{"compound": "Ba₂Au₁₂Al₇", "space_group": "P6̄, #174", "method": "r2SCAN meta-GGA", "average atomic basin volume of barium from Bader analysis [Å^3]": 23.9, "average atomic basin volume of gold from Bader analysis [Å^3]": 25.1, "average atomic basin volume of aluminum from Bader analysis [Å^3]": 8.2}
{"compound": "ordered LiTa₀.₅Nb₀.₅O₂", "space_group": "P6̄m2, #187", "method": "r2SCAN shifted to the HSE06 gap", "RI (long-wavelength limit)": 2.72, "ε_∞": 7.39, "refractive index at 589 nm": 3.02, "long-wavelength Δn": 0.892, "birefringence Δn at 589 nm": 1.244, "lowest photon energy with direct absorption coefficient α_dir ≥ 1 μm⁻¹ [eV]": 2.24}